First-principles data

Task: estimate the TASK result for interstitial H near the interface of orthorhombic Hf0.5Zr0.5O2(100) on amorphous Al2O3 (0.2 Å into the orthorhombic Hf0.5Zr0.5O2 from interface 2, bonded to 1 O at charge +1, bonded to 1 Al at charge -1) (remark: one site in one model; a metastable level in HSE06; the H stays a proton, with its electrons on the stack's own atoms; the same calculation in HSE06 missed its lab check).
Answer: ε(+1/0) − E_VBM (orthorhombic Hf₀.₅Zr₀.₅O₂) 4.72 eV